DFT results

## BeTe in Fm-3m
PET-OMat-S (machine-learned potential) results
heat of formation: 0.1 eV atom⁻¹